Simulation summary

r2SCAN+rVV10 run on 0.25 ML O(hcp)/Ru(0001)-(2×2), surface O atom (bonded to Ru, and to C of the adsorbate; 0.9 Å above the adsorbate-free surface's top heavy atom) beside intact adsorbed thiophene, 0.99 nm⁻² coverage (remark: partly dissociated, with a bond stretched by over 18%; a bond of the surface opens) finished: bond length O-Ru = 2.05 Å, bond length O-C (to the adsorbate) = 1.32 Å